Calculated properties

C10H7F2N3O (P-1), pressure: 0.5 GPa by rVV10 (remark: doubtful) -> hole conductivity effective mass (directional harmonic mean) 2.080 mₑ
RbAuF6 (R-3) by rSCAN -> hole conductivity effective mass (directional harmonic mean) 4.769 mₑ
cesium rubidium silver telluride (CsRbAg6Te4) (C2/m), +0.8% uniaxial deformation along [001] by GGA-PBEsol (remark: doubtful: the result may have an error that comes from the set-up or the analysis) -> hole conductivity effective mass (directional harmonic mean) 0.471 mₑ
orthorhombic HgO by DFT-LDA (remark: doubtful) -> hole conductivity effective mass (directional harmonic mean) 1.172 mₑ
potassium cadmium titanium oxide (K2CdTiO4) (I-4), [001]–[110] shear strain: +3.38% by r2SCAN+D3(BJ)-ATM (remark: doubtful) -> hole conductivity effective mass (directional harmonic mean) 4.721 mₑ
Sr2Ca4SeTe5 (C2/m), +2% uniaxial strain along [010], other dimensions held by GGA-PBEsol -> hole conductivity effective mass (directional harmonic mean) 0.337 mₑ, elastic strain energy 2.617 meV/atom, tension-positive uniaxial stress 1.351 GPa
SnZn4S3Se2 (Imm2) by GGA-PBEsol -> hole conductivity effective mass (directional harmonic mean) 0.928 mₑ
bismuthinite (Bi2S3), +3% (100) biaxial strain by r2SCAN+D3(BJ) -> hole conductivity effective mass (directional harmonic mean) 2.069 mₑ, elastic strain energy 11.41 meV/atom, half-trace of the in-plane stress tensor (compression negative) 2.341 GPa
TeO2 (C2/c) by rev-vdW-DF2 -> hole conductivity effective mass (directional harmonic mean) 1.046 mₑ
Cd5Zn3S7Te (Cm) by r²SCAN -> hole conductivity effective mass (directional harmonic mean) 0.443 mₑ
Na2InBiI6 (R3) by GGA-PBEsol -> hole conductivity effective mass (directional harmonic mean) 0.362 mₑ
BaSr2CaTe4 (P2/m) by GGA-PBEsol -> hole conductivity effective mass (directional harmonic mean) 0.349 mₑ, isotropic shear modulus μ (Hill approximation) 20.99 GPa, Young's modulus (Voigt–Reuss–Hill average) 52.65 GPa, νH 0.254, polycrystalline P-wave velocity 3.603 km s⁻¹
Li-Zr-Rh-Pb compound LiZrRhPb (F-43m) by rVV10 (remark: doubtful) -> hole conductivity effective mass (directional harmonic mean) 0.949 mₑ
C (C2/m), -0.5% uniaxial deformation along [100] by vdW-DF2 -> hole conductivity effective mass (directional harmonic mean) 0.559 mₑ, elastic strain energy 0.534 meV/atom, tension-positive uniaxial stress -5.129 GPa; vs measured: unstrained C (diamond, Fd-3m): hole mass 1.1 m_e (300 K)
In2PbCl2Br2 (C2/m), -1.2% (001) biaxial strain by rVV10 -> hole conductivity effective mass (directional harmonic mean) 0.727 mₑ, elastic strain energy 0.434 meV/atom, half-trace of the in-plane stress tensor (compression negative) -0.173 GPa
orthorhombic perovskite BaTiO3, [001]–[010] shear strain: +3.6% by HISS+SOC (remark: doubtful) -> hole conductivity effective mass (directional harmonic mean) 1.169 mₑ